BHCl* → BCl* + H* on Co(0001)
functional: optB88-vdW//rev-vdW-DF2
remark: the same calculation in rev-vdW-DF2 missed its lab check
activation barrier from the adsorbed reactant: 0.06 eV

CH3C(C)NCHCHN(ads) → CH3CC(ads) + NCHCHN(ads) on mixed-terminated (Al/Ni) NiAl(110)
functional: r²SCAN+rVV10//rev-vdW-DF2
remark: the same calculation in rev-vdW-DF2 missed its lab check
activation barrier from the adsorbed reactant: 1.10 eV

CHCHCHCHCH(ads) → CHCHCHCCH(ads) + H(ads) on NiSi(010) (Ni/Si termination, b < a < c)
functional: RPBE//rev-vdW-DF2
remark: the surface itself rearranges
activation barrier from the adsorbed reactant: 1.22 eV

Mo(NH2)I4* decomposition to Mo(NH)I4* + H* over Mo/N-terminated β-Mo2N(001)
functional: RPBE//rev-vdW-DF2
activation barrier from the adsorbed reactant: 1.25 eV

bond cleavage in adsorbed SiHF2 yielding SiHF* + F* on the Mo/Si termination of tetragonal MoSi2(110)
functional: RPBE//rev-vdW-DF2
activation barrier from the adsorbed reactant: 0.68 eV

the reaction Ru(OH)* → Ru* + OH* on Ru(10-11)
functional: optB88-vdW//rev-vdW-DF2
remark: the same calculation in rev-vdW-DF2 missed its lab check
activation barrier from the adsorbed reactant: 0.76 eV

Ir(CH2CHCH2)2* → Ir(CH2CHCH2)(CH2CHCH)* + H* on Ir(211)
functional: r²SCAN+rVV10//rev-vdW-DF2
remark: the same calculation in rev-vdW-DF2 missed its lab check
activation barrier from the adsorbed reactant: 0.35 eV

breakdown of NH2NH already adsorbed on molybdenum (321) into NH2* and NH*
functional: r²SCAN+rVV10//rev-vdW-DF2
remark: the same calculation in rev-vdW-DF2 missed its lab check
activation barrier from the adsorbed reactant: 0.58 eV

the reaction CH3C* → CH2C* + H* on Si-terminated PtSi(011) (axes b < a < c)
functional: RPBE//rev-vdW-DF2
remark: the surface itself rearranges
activation barrier from the adsorbed reactant: 0.93 eV

surface dissociation step CHNH* + * → CNH* + H* on Co/Si-terminated CoSi(100)
functional: rev-vdW-DF2
remark: this method missed its lab check
activation barrier from the adsorbed reactant: 0.93 eV

surface reaction Ta(NH)I2* → TaI2* + NH* on the N termination of ε-phase TaN(10-11)
functional: RPBE//rev-vdW-DF2
remark: the saddle has no imaginary mode on a rigid slab
activation barrier from the adsorbed reactant: 1.10 eV

surface dissociation step Hf(NH2)* + * → Hf(NH)* + H* on Hf/N-terminated HfN(100)
functional: rev-vdW-DF2
remark: this method missed its lab check; the program warned about an electronic state; the barrier may be too low, as DFT didn't follow the whole path
activation barrier from the adsorbed reactant: 0.79 eV

reaction AlH3(N(CH3)3)* → AlH2(N(CH3)3)* + H* on Al-terminated RuAl(100) precovered with 2.5 acac per nm², 1.61 nm² cell, acac: acetylacetonate
functional: RPBE//rev-vdW-DF2
remark: the reactant is unbound in this method, so this means little
activation barrier from the adsorbed reactant: 0.86 eV

reaction cyclo[CH(SiCl2)CHCHCHCH]* → (Cp)* + SiCl2* on Si-terminated NbSi2(10-12)
functional: RPBE//rev-vdW-DF2
activation barrier from the adsorbed reactant: 0.57 eV

bond-breaking step Al(CH3CH(CH2)CH3)F2_ads → Al(CH3CH(CH2)CH3)F_ads + F_ads on the Al/Rh-terminated RhAl(110) slab
functional: optB88-vdW//rev-vdW-DF2
remark: the same calculation in rev-vdW-DF2 missed its lab check
activation barrier from the adsorbed reactant: 0.68 eV
energy of the transition state relative to the gas-phase reactant: -1.46 eV

breakdown of CHCHCCHC already adsorbed on nickel (111) into CHCCHC* and CH*
functional: optB88-vdW//rev-vdW-DF2
remark: the same calculation in rev-vdW-DF2 missed its lab check; the barrier may be too low, as DFT didn't follow the whole path
activation barrier from the adsorbed reactant: 1.27 eV